formula & symmetry & theory & result \\
\hline
SiC & C2 & GFN1-xTB (tight binding) & density of states within about 0.4 eV of the Fermi level 0.210 states/eV per atom \\
AlGa5N6 & Cm & MACE-MPA-0 (machine-learned potential) & formation energy -0.69 eV per atom \\